DFT results

With HSE06-D3//r2SCAN+rVV10, we obtain for F₂/fluorinated w-ZnO(10-10) (11.9 F nm⁻²) (molecularly adsorbed at 0.75 per nm²) (remark: not checked against measurements; the surface is metastable, as it has a lower form; at best metastable, as a reacted form is lower in r2SCAN+rVV10) an adsorption energy (negative if bound) of -0.06 eV.
With r2SCAN-D4//PBE0-D3(BJ), we obtain for the gas-phase reaction Mn(C5Me5)2 → Mn(C5Me5) + C5Me5 (remark: not checked against measurements; the functionals disagree widely) a bond dissociation enthalpy at 298 K of 309.0 kJ/mol.
Calculations on a Br atom (bonded to Hf; accepting an H bond from O; one of 4 alike) of intact adsorbed HfBr4 on TiN(111), with a full layer of O in the places of the next N, and H on one O in three (coverage 1.08 per nm²) with PBEsol ΔSCF on r2SCAN+rVV10 geometries (remark: not checked against measurements; an idealized termination) yield a core-level Br 3d5/2 binding-energy shift (relative to Br bonded to Hf in gaseous HfBr4, after adding the adsorbate-free surface's work function) of -3.63 eV.
With CCSD(T)//ωB97X-D3(BJ), we obtain for the gas-phase dissociative electron attachment e⁻ + CoOF → CoO⁻ + F (remark: not checked against measurements; some of this molecule's thresholds have a large triples correction; a ground state's spin is unsure) a thermochemical threshold energy at 0 K of 3.51 eV.
With r²SCAN, we obtain for a Zn atom (bonded to 3 O and 1 H; to 4 O without the defect; 1.68 Å from the defect) at interstitial H (charge -1; as H on metal; nearest metals Zn at 1.7 Å, Zn at 1.7 Å, In at 2.6 Å, Ga at 3.3 Å and Zn at 3.3 Å) in amorphous InGaZnO₄ (a-InGaZnO₄) (remark: such values missed their lab check; a learned potential made the glass; usually not the lowest form at this charge) a quadrupole coupling C_Q of ⁶⁷Zn of -10.8 MHz and a field-gradient asymmetry η of 0.66.
With HSE06//r2SCAN+rVV10, we obtain for AlN(10-10), with one OH on each top Al and one H on each top N, after adsorbing 8.6 HCl per nm² (0.93 nm² slab cell) (remark: a rebuilt layer, which a real surface needn't reach; the starting surface has a lower form) a shift of the vacuum level from the unmodified surface (against the potential deep in the slab) of 1.57 eV.
With DD-PBE0 on HSE06 geometries, we obtain for the Cᵢ–Sn_Si pair in silicon (charge -1, spin 1/2, about Cs symmetry, nucleus: Si with 1 C at 1.79 Å and 3 Si at 2.32 to 2.41 Å, 3.1 Å from the atom with the most spin) (remark: probably depends on the cell's size) a net spin on the atom (in its Voronoi cell) of 0.011 electrons.
With LAK ΔSCF on r2SCAN geometries, we obtain for a Ti atom (bonded to 5 N at 2.07 to 2.16 Å and 1 O at 2.11 Å; in the electrode's outer plane) in a stack of non-crystalline HfO₂ confined between the (001) faces of two TiN electrodes (remark: atoms' shifts narrowly missed their lab check; one small model of the interface; the stack has a lower, rebuilt form) a core-level Ti 2p3/2 binding energy (from the Fermi level, calibrated to one measured line) of 455.38 eV and a core-level Ti 2p binding-energy shift (relative to the mean line inside the electrode) of 0.33 eV.
Calculations on the gas-phase dissociative electron attachment e⁻ + PH2(OiPr) → PH(OiPr)⁻ + H with B2GP-PLYP-D3(BJ)//ωB97X-D3(BJ) (remark: not checked against measurements) yield a thermochemical threshold energy at 0 K of 2.44 eV.
With transition-state theory on r2SCAN+rVV10, we obtain for the reaction N-H* + WF6 → N-WF5* + HF at a full inhibitor layer of acetylacetone (enol) (bound by Hacac + NH2* → C5H7O2* + NH3; 3.4 per nm²) on amorphous Si₃N₄ surface with 4.3 NH₂ nm⁻² and 4.3 NH nm⁻² (in-plane cell area 1.16 nm², pressure of the gas 10 Pa) (remark: not checked against measurements; a structure isn't fully relaxed; from a constrained structure, not a true saddle; its edge-sharing tetrahedra may be unusually reactive; one patch of a glass that a learned potential made; the final products' energy is unknown; the slab has a lower form; with estimated vibrations) a log10 of the net rate per site in s⁻¹, ignoring competing reactions (250 °C) of -31.5, a log10 of the net rate per site in s⁻¹, ignoring competing reactions (400 °C) of -24.2 and a log10 of the net rate per site in s⁻¹, ignoring competing reactions (550 °C) of -19.6.
Calculations on AlMe2Cl on the (110) face of bare Nb (molecularly adsorbed at 0.81 per nm²) with vdW-DF2 (remark: the same calculation in r2SCAN+rVV10 missed its lab check; counts from the monomer, though the vapour can be largely dimers; at best metastable, as a reacted form is lower in r2SCAN+rVV10) yield an adsorption energy (negative if bound) of -1.25 eV.
With scalar-relativistic r2SCAN, we obtain for the He + Ar system (two neutral atoms in free space) (unrestricted formalism, lowest electronic state obtained) an expectation value of S² (0.25 Å apart) of 0.11, an expectation value of S² (0.3 Å apart) of 0.00, an expectation value of S² (0.35 Å apart) of 0.00, an expectation value of S² (0.4 Å apart) of 0.00, an expectation value of S² (0.45 Å apart) of 0.00 and an expectation value of S² (0.5 Å apart) of 0.00.
Calculations on the H₂ adsorbate on the Si termination of HfSi(210) (axis convention b < c < a) with detailed balance with unit sticking on RPBE//rev-vdW-DF2 (remark: the same calculation in rev-vdW-DF2 missed its lab check on binding energies) yield a log10 of the desorption rate constant in s⁻¹ (200 °C) of 13.2, a log10 of the desorption rate constant in s⁻¹ (300 °C) of 13.4 and a log10 of the desorption rate constant in s⁻¹ (400 °C) of 13.5.
With rev-vdW-DF2, we obtain for CH₂CH adsorbed on HfN(100) exposing both Hf and N atoms (remark: this method missed its lab check; the program warned about an electronic state) a formation energy (against CH4(g) and H2(g)) of 2.00 eV.
With r²SCAN, we obtain for a vacancy of O next to a vacancy of Sr in tetragonal SrTiO3 (I4/mcm) (charge 0, on the O site with 2 Ti at 1.96 Å and 4 Sr at 2.67 to 2.85 Å, atom: Ti with 5 O at 1.78 to 1.97 Å, 2.1 Å from the defect) a Bader charge of Ti (ground state) of 2.20 e and a change in the Bader charge of Ti (from the perfect crystal) of -0.09 e.
With ωB97M-V//ωB97X-D3(BJ), we obtain for the gas-phase dissociative ionization e⁻ + MoO2Cl(NEtMe) → MoOCl(NEtMe)⁺ + O + 2 e⁻ (remark: not checked against measurements) a thermochemical threshold energy at 0 K of 13.68 eV.
Calculations on the Oᵢ–Nᵢ pair in 4H-silicon carbide (4H polytype, charge +1, Cs symmetry, local vibrational mode: the highest of 5 found about its light atoms) with r²SCAN yield a harmonic wavenumber of 1336 cm-1, a harmonic wavenumber (¹⁵N in place of ¹⁴N at the defect's N) of 1303 cm-1, a harmonic wavenumber (¹⁸O in place of ¹⁶O at the defect's O) of 1333 cm-1 and a harmonic wavenumber (¹³C in place of ¹²C at a C 1.44 Å from the defect's N) of 1327 cm-1.
Calculations on the reaction Si-C + HF → Si-F + H-C of one molecule with one Si-C bond in amorphous silicon oxycarbide with 9% C and no H (modelled as Si42C10O64) (at one 1.89 Å bond picked as typical, with the attacked Si bonded to 3 O and 1 C, and the leaving C to 4 Si at angles of 107°, 114° and 117° to the bond) with PBE0-D3(BJ) on r2SCAN+rVV10 geometries (remark: barely checked against measurements; the glass is a bond-switching model; probably about 0.2 eV too low, to judge by coupled cluster on molecules) yield a transition-state energy (relative to the free gas and the empty glass) of 2.13 eV and an activation barrier (from the molecule's lowest state beside the bond) of 2.38 eV.
With PBEsol ΔSCF on HSE06 geometries, we obtain for a Ga atom (bonded to 4 O at 1.83 to 1.89 Å; 2.6 Å from the defect's centre; 0.8 Å into the amorphous InGaZnO4 from the interface) at an O vacancy with added 2 H (charge +4; 1.8 Å into the amorphous InGaZnO4 from the interface) in a stack of amorphous Al2O3 on amorphous InGaZnO4 (remark: atoms' shifts narrowly missed their lab check; one small model of the interface; includes a wider rearrangement of the stack; atoms move off their sites; the passivant doesn't stay bonded at the defect; the defect has rebonded away from its first site) a core-level Ga 2p binding-energy shift (relative to the mean line inside the amorphous InGaZnO4 without the defect) of 0.92 eV, an initial-state part of the Ga 2p shift (relative to the mean line inside the amorphous InGaZnO4 without the defect) of 0.73 eV and a final-state (screening) part of the Ga 2p shift (relative to the mean line inside the amorphous InGaZnO4 without the defect) of 0.19 eV.
Calculations on Ni at the Mo(110)/β-Si₃N₄(0001) coincidence interface (solute substitution for Mo at a distance of 1.0 Å from the interface plane, one solute per 1.05 nm², 15:2 surface-cell coincidence, 19.5° rotation, strain on Si₃N₄ 3.6% and 1.5%) with r²SCAN (remark: not checked against measurements; an idealized interface, with no sites tried inside the Si3N4) yield a segregation energy from a substitutional site in bulk Mo (negative if bound) of -0.64 eV.
With transition-state theory on rev-vdW-DF2//r2SCAN+rVV10, we obtain for the reaction SiH3(NiPr2) → SiH3* + NiPr2* (SiH3(NiPr2) = (diisopropylamino)silane) on clean Mo(110) surface (in-plane cell area 1.12 nm², pressure of the gas 10 Pa) (remark: this method missed its lab check on sticking probabilities; with estimated vibrations) a log10 of the rate constant of the reaction from the adsorbed state in s⁻¹ (250 °C) of 7.4.
Calculations on fluorite CoSi2(110) with one adsorbed N atom per cell (120 Å² surface cell) with LAK + Boltzmann transport (remark: the same calculation in r2SCAN missed its lab check on pure metals; the bare face reconstructs in this cell) yield a diffuseness 1 - p of electron scattering (share of drift momentum lost, 0 if specular) of 0.712, an added resistivity times thickness per surface of a thick film (averaged over current directions) of 12.51 μΩ cm nm, an added resistivity times thickness per surface of a thick film (current along [1-10]) of 13.44 μΩ cm nm, an added resistivity times thickness per surface of a thick film (current along [001]) of 11.58 μΩ cm nm, a diffuse-scattering cross-section per defect of 49.8 Å² and a rise in resistivity times thickness over the clean surface's, scaled to one defect per nm² of 8.76 μΩ cm nm.
With r2SCAN ΔSCF on r2SCAN+rVV10 geometries, we obtain for a Ru atom (in C12H13Ru; bonded to 7 C, and to 2 Al and Ru of the surface) of reacted (benzene)(1,3-cyclohexadiene)ruthenium (split into C12H13Ru (on Al and Ru) and H (on Ru)) on bare, unpassivated (110) RuAl (surface concentration Γ = 1.00 nm⁻²) (remark: its lab check passed, but had no case like this; other products may be lower; less sure for a transition metal in a compound) a core-level Ru 3d5/2 binding-energy shift (relative to the substrate's own line) of 1.18 eV, an initial-state part of the Ru 3d5/2 shift (relative to the substrate's own line) of 0.97 eV and a final-state (screening) part of the Ru 3d5/2 shift (relative to the substrate's own line) of 0.21 eV.
With r2SCAN+rVV10, we obtain for adsorbed CF₃COOH on the Si₀.₅Ge₀.₅(100)-2×1 surface with singly H-terminated dimers (one H per dimer atom) (molecularly adsorbed at 0.82 per nm²) (remark: one random arrangement of the alloy; at best metastable, as a reacted form is lower in r2SCAN+rVV10) a net Bader charge on the adsorbate of -0.07 e and a vacuum level shift on adsorption of 0.10 eV.